DFT results

1. quaternary Heusler SnNiCoMn(110): r2SCAN meta-GGA γ_surf 1.56 J m⁻²
2. ZrHf3C2(10-11) in R-3m, No. 166: r2SCAN meta-GGA γ_surf 2.46 J m⁻²
3. CdAlSbTe in R3m, (01-15) surface: r2SCAN meta-GGA (remark: may be polar) γ_surf 0.56 J m⁻²
4. Ga2Sr3O6(011) in P2_1/c, No. 14: r2SCAN meta-GGA (remark: perhaps lowered by a distortion) γ_surf 0.84 J m⁻²
5. Ga2Ge2O7 in P21/c, (100) surface: r2SCAN meta-GGA γ_surf 0.55 J m⁻²
6. Cr3Si-type PtNb3(310): r2SCAN meta-GGA γ_surf 2.63 J m⁻²
7. Cr2BaAs2(105) in I4/mmm, No. 139: r2SCAN meta-GGA γ_surf 0.84 J m⁻²
8. BiSrO3(010) in P2_1/c, No. 14: r2SCAN meta-GGA γ_surf 0.71 J m⁻²
9. hexagonal TaSi2(10-10): r2SCAN meta-GGA γ_surf 2.40 J m⁻²
10. OsCa3LiO6(10-14) in R-3c, No. 167: r2SCAN meta-GGA γ_surf 1.34 J m⁻²
11. Sr2SnO8H8(100) in P2_1/c, No. 14: r2SCAN+rVV10 γ_surf 0.47 J m⁻²
12. Bi2Ra3O6(110) in I4/mmm, No. 139: r2SCAN meta-GGA (remark: perhaps lowered by a distortion) γ_surf 0.41 J m⁻²
13. P4O3S6(20-1) in P2_1/m, No. 11: r2SCAN+D4 γ_surf 0.14 J m⁻²
14. MoCs2I6(331) in Fm-3m, No. 225: r2SCAN+rVV10 γ_surf 0.18 J m⁻²
15. UZr3Tc4 in Pmmm, (112) surface: r2SCAN meta-GGA γ_surf 2.02 J m⁻²
16. PdTiSi(101) in Pnma, No. 62: r2SCAN meta-GGA γ_surf 2.26 J m⁻²
17. AlGa2Fe6(11-2) in C2/m, No. 12: r2SCAN meta-GGA γ_surf 1.85 J m⁻²
18. ZnFe3B2(001) in C2/m, No. 12: r2SCAN meta-GGA γ_surf 1.75 J m⁻²
19. RuLi4H5(110) in I4/m, No. 87: r2SCAN meta-GGA γ_surf 0.56 J m⁻²
20. TiMnSr3O7(110) in I4mm, No. 107: r2SCAN meta-GGA γ_surf 1.12 J m⁻²
21. Pb2AuSr2(10-1) in C2/m, No. 12: r2SCAN meta-GGA γ_surf 0.63 J m⁻²
22. Li2BiSe3 in P-1, (01-1) surface: r2SCAN meta-GGA γ_surf 0.19 J m⁻²
23. Ni9Cr2Ti(100) in P4/mmm, No. 123: DFT (PBEsol) γ_surf 2.73 J m⁻²
24. Ga8O18B4(100) in Cm, No. 8: r2SCAN meta-GGA (remark: may be polar) γ_surf 0.92 J m⁻²
25. Ba2Sb2O7(110) in Imma, No. 74: r2SCAN+rVV10 (remark: may be polar) γ_surf 1.28 J m⁻²
26. PaN(111) in Fm-3m, No. 225: r2SCAN meta-GGA γ_surf 2.23 J m⁻²
27. Mg5Se4S in R-3m, (10-17) surface: r2SCAN meta-GGA γ_surf 0.51 J m⁻²
28. Ni3ScSi2(201) in C2/m, No. 12: r2SCAN meta-GGA γ_surf 2.05 J m⁻²
29. Os3Cr(0001) in P6_3/mmc, No. 194: r2SCAN meta-GGA γ_surf 2.82 J m⁻²
30. Hf2N(110) in P4_2/mnm, No. 136: r2SCAN meta-GGA γ_surf 2.39 J m⁻²
31. CdAuAgLa2(221) in Cmmm, No. 65: r2SCAN meta-GGA γ_surf 0.81 J m⁻²
32. Rb2S2(10-11) in P-62m, No. 189: r2SCAN meta-GGA γ_surf 0.25 J m⁻²